Computed values

## SnO2:Nb (P42/mnm, 2.08% of Sn sites, [Nb] = 5.7×10²⁰ cm⁻³), non-SOC calculation, ordered array of neutral impurities, host at its undoped r2SCAN lattice constants
TASK on r²SCAN geometries results
remark: not checked against measurements; dopant states pin the Fermi level, so the carrier count is an estimate
mean energy of the second-lowest Nb d level in the conduction band (above the valence band edge): 3.41 eV
bottom of the second-lowest Nb d level in the conduction band (above the valence band edge): 3.40 eV
top of the second-lowest Nb d level in the conduction band (above the valence band edge): 3.42 eV
filling of the second-lowest Nb d level in the conduction band: 4 %
share on Nb of the second-lowest Nb d level in the conduction band: 70 %